First-principles data

r²SCAN run on scandium silicide (Sc5Si3) in #193, Al_i center (remark: with one Si atom pushed out of its site) finished: insertion voltage for a single Al atom = -0.41 V, ΔV_rel(Al_i) = 20.9 Å3
a learned potential, on a structure that the potential relaxed and DFT didn't run on Bi8In3CrNb4O28 in P2/m finished: MLIP-relaxed volume (no DFT relaxation) = 13.44 Å^3/atom, MLIP formation energy (MLIP-relaxed structure, no DFT relaxation) = -1.896 eV atom⁻¹, MLIP energy above competing phases (MLIP-relaxed structure, no DFT relaxation) = 55 meV per atom
HSE run on calcium nickel arsenide (CaNiAs) in #109 finished: calculated E_g = 0.00 eV
r²SCAN run on magnesium cobalt silicide (MgCo7Si16) in #225 finished: theoretical density = 4.66 g cm⁻³, ΔE vs. competing phases = 118 meV per atom, crystal binding energy relative to isolated atoms = 4.81 eV atom⁻¹, total density of states (TDOS) at E_F = 0.22 per eV per atom